Within LDA, Ru3Cu2Co2 (space group No. 12) is found to have a near-Fermi-level density of states (DOS, window half-width ≈ 0.2 eV) of 1.179 states/eV per atom, a spin polarisation near the Fermi level of -8.55 % and a max. atomic spin moment ms of 1.033 μB.
MgGa2Se3Te (space group P1) (P1 order with 42% unlike pairs) was studied in r2SCAN, where its electron band mass equals 0.23 mₑ.
Within r2SCAN, Ta5Nb4 (space group No. 69) (under uniaxial strain of -0.75% in the [010] direction) is found to have a near-Fermi-level density of states (DOS, window half-width ≈ 0.2 eV) of 1.273 states/eV per atom.
CaSb (space group No. 194) (+1.5% biaxial strain parallel to (0001)) was studied in SG4 (remark: doubtful: the k-mesh, or the interpolation on it, may be too coarse), where its total energy per atom referenced to zero strain equals 3.890 meV/atom and its mean in-plane normal stress in the tension-positive convention equals 1.338 GPa.
Within SOGGA, MgTa2S4 (space group No. 58) is found to have a calculated direct band gap of 0.842 eV.
Nb4FeIr3 (space group I4/mmm) was studied in SevenNet-0 (machine-learned potential), where its Voigt–Reuss–Hill shear modulus equals 25.28 GPa, its VRH Young's modulus equals 72.88 GPa, its elastic stiffness c11 equals 230.5 GPa, its elastic stiffness c12 equals 169.9 GPa, its elastic stiffness c13 equals 221.0 GPa and its elastic stiffness c33 equals 315.4 GPa.
W5Mo3 (space group P4/mmm) was studied in HSE06, where its mean atomic volume equals 16 A^3/atom.
C3H5AuClN (space group No. 11) was studied in r2SCAN+D4 (remark: doubtful: it includes the strain energy of another functional's geometry), where its E_f equals -0.1 eV atom⁻¹.